Relaxed structures from a DFT study of Ag on In's site in InAlP2 (P-4m2)

They can include metastable forms and reference structures, such as a clean host or a free molecule. Learned potentials proposed many of the starting structures, and made any amorphous part.

A periodic cell (AgAl12In11P24, charge -2), relaxed in HSE06:
48
Lattice="-4.0164 -8.0328 -5.6938 4.0164 -8.0328 5.6938 -8.0328 4.0164 5.6938" pbc="T T T"
Al -2.055 -10.069 -2.855
Al -5.971 -6.003 -2.867
Al -2.054 -5.994 -2.856
P -1.983 -12.079 -1.55
P -6.029 -8.028 -1.555
P -1.997 -8.03 -1.57
P -6.032 -4.004 -1.531
P -1.98 -3.987 -1.546
In -0.002 -12.13 0.045
In -4.005 -8.029 -0.025
In -0.014 -8.033 0.005
Ag -12.038 -4.016 -0.003
In -8.104 -4.007 -0.046
In -3.999 -3.997 -0.013
In -0.001 -3.933 0.049
P -0.007 -10.056 1.523
P -4.009 -10.033 1.525
P -8.051 -6.012 1.542
P -4.025 -6.02 1.539
P -0.013 -6.01 1.526
P -8.048 -2.012 1.55
P 0.008 -14.112 1.555
P -4.006 -1.996 1.55
P 0.004 -1.949 1.559
Al -2.002 -10.043 2.841
Al -6.042 -6.034 2.843
Al -2.008 -6.032 2.844
Al -6.027 -1.995 2.837
Al -1.959 -2.021 2.833
Al -6.015 -10.096 2.853
Al 1.989 -9.991 2.862
Al 1.988 -6.076 2.858
P -6.076 -12.056 4.132
P -6.043 -8.051 4.132
P 2.072 -8.033 4.137
P -6.031 -4.015 4.141
P -6.042 0.014 4.138
P -2.013 -8.037 4.15
P -2.017 -4.029 4.159
In 0.08 -8.039 5.637
In -4.031 -8.036 5.689
In -4.021 -4.03 5.709
In 0.023 -4.036 5.689
In -4.024 0.005 5.686
P 0.027 -6.054 7.226
P -4.022 -2.006 7.235
P -4.018 -6.039 7.25
Al -1.979 -5.982 8.542

A periodic cell (AgAl12In11P24, charge -1, net moment 1 μB), relaxed in HSE06:
48
Lattice="-4.0164 -8.0328 -5.6938 4.0164 -8.0328 5.6938 -8.0328 4.0164 5.6938" pbc="T T T"
Al -2.007 -10.036 -2.832
Al -6.017 -6.033 -2.846
P -2.004 -12.077 -1.566
P -2.007 -3.991 -1.557
P -6.039 -8.03 -1.528
P -1.994 -8.026 -1.534
P -6.019 -4.018 -1.549
In -8.087 -4.012 -0.054
In -4.013 -8.029 -0.004
In 0.008 -8.031 0.013
In -4.013 -4.004 -0.002
In -0.002 -3.909 -0.002
Ag -0.004 -0.006 0.006
P -0.002 -10.088 1.513
P -4.008 -10.041 1.526
P -8.041 -6.005 1.54
P -4.025 -6.02 1.545
P -0.006 -5.978 1.523
P -8.035 -2.014 1.533
P -4.018 -1.993 1.544
P 0.012 -14.15 1.59
P -0.003 -1.917 1.602
Al -6.012 -10.093 2.843
Al -2.003 -10.053 2.831
Al 2.001 -10.005 2.838
Al 2.001 -6.073 2.844
Al -6.039 -6.029 2.846
Al -2.009 -6.028 2.84
Al -6.031 -1.994 2.839
Al -10.032 -2.004 2.856
Al -2.012 -1.999 2.86
P -6.07 -12.051 4.136
P -6.027 -8.056 4.124
P -2.008 -8.041 4.13
P 2.054 -8.043 4.13
P -6.025 -4.011 4.14
P -2.007 -4.024 4.146
P -6.03 0.025 4.132
In 0.058 -8.039 5.635
In -8.03 -8.14 5.687
In -4.017 -8.034 5.681
In -4.015 -4.022 5.698
In 0.015 -4.031 5.69
In -4.036 0.006 5.705
P -4.012 -6.032 7.232
P 0.018 -6.05 7.216
P -4.017 -2.009 7.233
Al -1.985 -5.977 8.532

A periodic cell (AgAl12In11P24, charge +2, net moment 2 μB), relaxed in HSE06:
48
Lattice="-4.0164 -8.0328 -5.6938 4.0164 -8.0328 5.6938 -8.0328 4.0164 5.6938" pbc="T T T"
Al -6.237 -6.125 -2.914
P -2.063 -11.866 -1.564
P -6.045 -8.058 -1.557
P -6 -4.113 -1.627
P -1.995 -8.031 -1.498
P -1.99 -4.105 -1.448
In -8.04 -4.064 -0.083
In -4.048 -12.023 0.013
In -8.037 -8.014 0.003
In -4.05 -7.988 -0.004
Ag -11.666 -4.391 0.015
In -4.088 -4.069 0.024
P -0.756 -14.295 0.845
P -0.015 -10.126 1.541
P -3.988 -10.003 1.512
P -8.015 -6.001 1.528
P -7.924 -2.019 1.45
P -3.998 -2.045 1.536
P 0.077 -6.078 1.641
P -3.988 -6.035 1.578
P -0.056 -2.022 1.666
Al -2.028 -10.104 2.849
Al -5.983 -9.989 2.791
Al -6.014 -6.004 2.839
Al -10.026 -5.925 2.793
Al -5.977 -1.993 2.849
Al -1.973 -6.043 2.876
Al -2.05 -2.063 2.91
Al -9.53 -2.056 3.108
P -6.016 -11.971 4.05
P -1.912 -8.083 4.121
P -5.968 -8.013 4.128
P -6.034 -4 4.132
P -2.038 -4.057 4.187
P -6.039 0.002 4.163
P 2.254 -7.275 4.864
In -8.032 -8.033 5.541
In -3.941 -8.007 5.639
In -7.968 -4.034 5.737
In -4.057 -3.969 5.694
In -0.019 -8.024 5.8
In -7.944 -0.004 5.815
P -4.037 -6 7.221
P -3.998 -1.98 7.247
P -0.2 -5.987 7.254
Al -6.014 -6.538 8.25
Al -2.11 -6.003 8.61
Al -5.928 -1.815 8.606

A periodic cell (AgAl12In11P24, charge +2), relaxed in DD-RSH-CAM:
48
Lattice="-4.0164 -8.0328 -5.6938 4.0164 -8.0328 5.6938 -8.0328 4.0164 5.6938" pbc="T T T"
Ag -4.016 -8.02 -5.684
P -4.027 -6.125 -4.05
Al -1.975 -6.054 -2.793
Al -6.086 -6.044 -2.793
P -1.998 -12.056 -1.549
P -6.036 -8.025 -1.514
P -2.01 -8.035 -1.492
P -6.11 -4.021 -1.53
P -2.066 -4.019 -1.537
In -4.003 -12.043 0.001
In -4.03 -8.037 0.036
In -8.17 -4.018 0.03
In -4.073 -4.023 0.032
P 0.037 -5.979 1.549
P -8.061 -1.998 1.535
P -4.03 -2.001 1.549
P -3.998 -10.06 1.571
P 0.009 -10.096 1.565
P -8.048 -6.028 1.551
P -4.008 -6.028 1.572
P -0.006 -1.901 1.636
Al -6.046 -10.013 2.793
Al -6.024 -6.013 2.84
Al -1.979 -6.001 2.836
Al -6.051 -2.013 2.831
Al -2.001 -10.059 2.864
Al -9.998 -5.99 2.895
Al -2.061 -1.971 2.889
P -6.168 -12.067 4.034
P 2.141 -8.044 4.046
P -5.996 -8.04 4.113
P -1.905 -8.026 4.111
P -6.029 -4.012 4.123
P -1.973 -4.006 4.124
P -6.056 0.001 4.111
In -3.959 -8.058 5.642
In -4.01 -4.011 5.643
In -7.994 -8.13 5.656
In 0.124 -8.037 5.707
In -8.008 -4.025 5.692
In -4.057 0.027 5.673
In -8.047 0.098 5.659
P -4.02 -6.041 7.159
P -0.001 -6.019 7.234
P -3.999 -1.997 7.176
Al -5.973 -6.093 8.488
Al -2.057 -6.071 8.465
Al -5.953 -1.963 8.486

A periodic cell (AgAl12In11P24, charge +1, net moment 1 μB), relaxed in DD-RSH-CAM:
48
Lattice="-4.0164 -8.0328 -5.6938 4.0164 -8.0328 5.6938 -8.0328 4.0164 5.6938" pbc="T T T"
P -4.018 -6.131 -4.059
Al -6.078 -6.049 -2.816
P -2.012 -12.066 -1.573
P -6.075 -4.024 -1.551
P -2.055 -4.004 -1.56
P -6.046 -8.028 -1.521
P -2.006 -8.027 -1.514
In -4.006 -12.053 -0.006
In -4.028 -8.034 0.017
In -8.14 -4.015 -0.019
In -4.058 -4.016 0.011
Ag -0.008 -0.004 0.015
P -4.009 -10.053 1.544
P -0.001 -10.106 1.532
P -8.044 -6.013 1.54
P 0.011 -5.967 1.533
P -8.047 -2.006 1.525
P -4.033 -1.997 1.542
P -4.021 -6.024 1.555
P -0.014 -1.902 1.643
Al -2.01 -10.062 2.838
Al -6.037 -10.039 2.8
Al -6.033 -6.017 2.836
Al -2.002 -6.02 2.831
Al -6.048 -2.003 2.828
Al -10.002 -5.993 2.88
Al -10.003 -2.027 2.879
Al -2.065 -1.983 2.884
P -6.126 -12.054 4.067
P -6.01 -8.043 4.107
P -1.949 -8.041 4.109
P 2.096 -8.045 4.071
P -6.034 -4.008 4.12
P -1.988 -4.02 4.124
P -6.05 0.016 4.112
In -8.013 -8.144 5.642
In -3.985 -8.046 5.647
In -8.051 0.111 5.648
In 0.088 -8.041 5.666
In -8.015 -4.02 5.692
In -4.018 -4.014 5.655
In -4.059 0.02 5.684
P -4.02 -6.035 7.181
P -0.002 -6.037 7.217
P -4.011 -2.002 7.193
Al -6.002 -6.05 8.488
Al -2.035 -6.032 8.483
Al -5.989 -2 8.492

A periodic cell (AgAl12In11P24, net moment 2 μB), relaxed in DD-RSH-CAM:
48
Lattice="-4.0164 -8.0328 -5.6938 4.0164 -8.0328 5.6938 -8.0328 4.0164 5.6938" pbc="T T T"
Al -2.002 -10.034 -2.818
Al -6.034 -6.023 -2.821
Al -2.008 -6.024 -2.817
P -1.991 -12.066 -1.553
P -6.034 -8.025 -1.534
P -2 -8.03 -1.529
P -6.078 -4.013 -1.526
P -2.023 -4.002 -1.541
In -3.996 -12.056 0.001
In -4.017 -8.032 0.009
In 0.008 -8.036 0.012
Ag -12.042 -4.012 0.005
In -8.145 -4.013 -0.006
In -4.04 -4.01 0.01
In -0.009 -3.923 0.005
P 0.002 -10.083 1.543
P 0.01 -5.987 1.539
P -8.055 -2.004 1.544
P -0.002 -14.127 1.613
P -4 -10.046 1.552
P -8.05 -6.017 1.551
P -4.016 -6.024 1.561
P -4.015 -1.999 1.557
P 0 -1.931 1.614
Al -6.033 -10.045 2.812
Al -6.033 -6.023 2.843
Al -1.993 -6.02 2.844
Al -6.04 -2.004 2.834
Al -1.998 -10.053 2.854
Al -2.014 -1.998 2.873
P -6.118 -12.059 4.064
P -6.019 -8.046 4.119
P -1.948 -8.034 4.131
P 2.102 -8.04 4.073
P -6.033 -4.012 4.13
P -1.993 -4.021 4.144
P -6.051 0.008 4.123
In -8.014 -8.125 5.693
In -3.99 -8.05 5.657
In 0.106 -8.04 5.677
In -4.017 -4.02 5.674
In -4.043 0.019 5.68
P -4.018 -6.044 7.2
P 0.014 -6.037 7.236
P -4.015 -1.999 7.205
Al -6.006 -6.041 8.513
Al -2.022 -6.035 8.497
Al -6 -2.005 8.513

A periodic cell (AgAl12In11P24, charge -2), relaxed in DD-RSH-CAM:
48
Lattice="-4.0164 -8.0328 -5.6938 4.0164 -8.0328 5.6938 -8.0328 4.0164 5.6938" pbc="T T T"
Al -2.054 -10.071 -2.852
Al -5.972 -6 -2.862
Al -2.053 -5.991 -2.852
P -1.981 -12.082 -1.555
P -6.029 -8.028 -1.561
P -1.996 -8.03 -1.577
P -6.033 -4.002 -1.533
P -1.978 -3.984 -1.55
In -0.001 -12.131 0.046
In -4.004 -8.028 -0.027
In -0.014 -8.033 0.004
Ag -12.036 -4.016 -0.003
In -8.106 -4.007 -0.046
In -3.998 -3.997 -0.013
In 0 -3.932 0.05
P -0.009 -10.056 1.526
P -4.007 -10.032 1.528
P -8.052 -6.012 1.549
P -4.026 -6.02 1.545
P -0.015 -6.009 1.529
P 0.008 -14.11 1.566
P -8.049 -2.012 1.556
P -4.005 -1.996 1.557
P 0.003 -1.952 1.571
Al -6.013 -10.094 2.85
Al -2.002 -10.042 2.841
Al -6.043 -6.034 2.843
Al -2.009 -6.033 2.844
Al -6.027 -1.995 2.837
Al -1.96 -2.023 2.837
Al 1.986 -9.992 2.858
Al 1.985 -6.076 2.855
P -6.073 -12.056 4.119
P -6.044 -8.051 4.125
P -2.013 -8.037 4.145
P 2.071 -8.033 4.125
P -6.031 -4.015 4.134
P -6.043 0.014 4.132
P -2.018 -4.031 4.155
In 0.081 -8.041 5.635
In -4.032 -8.037 5.689
In -4.022 -4.03 5.711
In 0.024 -4.037 5.689
In -4.024 0.005 5.686
P 0.03 -6.056 7.23
P -4.023 -2.005 7.24
P -4.018 -6.041 7.256
Al -1.976 -5.984 8.539

A periodic cell (AgAl12In11P24, charge -1, net moment 1 μB), relaxed in DD-RSH-CAM:
48
Lattice="-4.0164 -8.0328 -5.6938 4.0164 -8.0328 5.6938 -8.0328 4.0164 5.6938" pbc="T T T"
Al -2.004 -10.037 -2.829
Al -6.02 -6.032 -2.842
P -2.005 -12.079 -1.573
P -6.019 -4.016 -1.553
P -2.008 -3.988 -1.564
P -6.04 -8.029 -1.533
P -1.992 -8.025 -1.54
In -8.09 -4.012 -0.057
In -4.012 -8.028 -0.005
In 0.009 -8.031 0.013
In -4.012 -4.004 -0.001
Ag -0.004 -0.007 0.014
P -0.004 -10.091 1.516
P -4.007 -10.04 1.529
P -8.041 -6.003 1.545
P -0.008 -5.976 1.527
P -8.034 -2.016 1.538
P -4.019 -1.992 1.549
P 0.012 -14.142 1.604
P -4.026 -6.02 1.55
P -0.004 -1.926 1.616
Al -6.01 -10.093 2.842
Al -2.004 -10.052 2.831
Al 1.999 -10.004 2.836
Al 1.999 -6.074 2.841
Al -6.039 -6.028 2.847
Al -2.01 -6.028 2.84
Al -6.031 -1.995 2.839
Al -10.029 -2.003 2.859
Al -2.015 -2.001 2.864
P -6.072 -12.051 4.127
P -6.026 -8.056 4.116
P -2.008 -8.041 4.125
P 2.056 -8.043 4.12
P -6.024 -4.011 4.134
P -2.007 -4.026 4.142
P -6.029 0.026 4.124
In 0.06 -8.041 5.631
In -8.03 -8.14 5.683
In -4.018 -8.034 5.681
In -4.016 -4.022 5.699
In 0.016 -4.031 5.691
In -4.037 0.006 5.705
In -8.034 0.108 5.688
P 0.019 -6.053 7.219
P -4.012 -6.034 7.238
P -4.017 -2.008 7.239
Al -1.983 -5.977 8.53

A periodic cell (AgAl12In11P24, charge +2, net moment 2 μB), relaxed in DD-RSH-CAM with forces of up to 0.13 eV/Å left:
48
Lattice="-4.0164 -8.0328 -5.6938 4.0164 -8.0328 5.6938 -8.0328 4.0164 5.6938" pbc="T T T"
Al -6.24 -6.128 -2.916
P -2.061 -11.862 -1.566
P -6.045 -8.058 -1.563
P -5.999 -4.116 -1.635
P -1.997 -8.028 -1.505
P -1.992 -4.108 -1.45
In -8.041 -4.065 -0.086
In -4.047 -12.023 0.013
In -8.038 -8.013 0.002
In -4.05 -7.986 -0.005
Ag -11.657 -4.398 0.017
In -4.09 -4.069 0.025
P -0.76 -14.293 0.847
P -3.987 -10.001 1.515
P -8.014 -6 1.534
P -7.923 -2.019 1.45
P -3.998 -2.047 1.543
P -0.014 -10.124 1.551
P 0.079 -6.08 1.648
P -3.987 -6.035 1.586
P -0.056 -2.027 1.68
Al -2.029 -10.106 2.85
Al -5.982 -9.987 2.789
Al -6.013 -6.003 2.839
Al -10.023 -5.924 2.795
Al -5.979 -1.992 2.849
Al -1.972 -6.044 2.876
Al -2.051 -2.065 2.914
Al -9.536 -2.055 3.1
P -6.012 -11.971 4.035
P -1.91 -8.085 4.113
P -5.964 -8.012 4.121
P -6.035 -3.999 4.125
P -2.039 -4.06 4.183
P -6.041 0.002 4.157
P 2.255 -7.27 4.861
In -8.027 -8.031 5.542
In -3.939 -8.003 5.639
In -7.968 -4.036 5.736
In -4.059 -3.969 5.694
In -0.018 -8.029 5.798
In -7.944 -0.004 5.817
P -4.041 -5.997 7.229
P -0.204 -5.99 7.256
P -3.998 -1.98 7.252
Al -6.015 -6.534 8.258
Al -2.111 -6.004 8.609
Al -5.927 -1.812 8.609
